Calculated properties

PBEsol gives vacancy-compensated Sc-doped Pca2₁ ZrO₂, Sc on 6.25% of cation sites and vacancies on 1.56% of O sites (+2% biaxial strain relative to the polar phase's (111) plane, lowest-energy orientation for this phase, one Zr₃₀Sc₂O₆₃ SQS cell) (remark: not checked against measurements) a theoretical band gap (counting any defect levels) of 3.48 eV.
HSE06 on r2SCAN+rVV10 geometries predicts that polar Pca2₁ ZrO₂ with cation-site Sc and anion-site F fractions of 6.25% and 3.12% respectively (zero external stress, single Zr₃₀Sc₂O₆₂F₂ SQS cell, concerted ferroelectric switching by O migration across the cation layers via Pbcm) has a theoretical band gap (at the transition state) of 5.54 eV.
LDA predicts that a 5-layer stack of WSe2 in AbA BcB CbC AcA CaC stacking (sites lettered from the bottom, anions in capitals) (remark: not checked against measurements) has a theoretical band gap of 0.95 eV.
HSE06 on r2SCAN+rVV10 geometries gives α-PbO2-type TiO2 with 4 F for O and 1 Ti vacancy in 8 formula units (lowest arrangement found, stress-free, space group P1) (remark: not checked against measurements; the α-PbO2-type cell's phonons weren't tested) a theoretical band gap of 4.39 eV.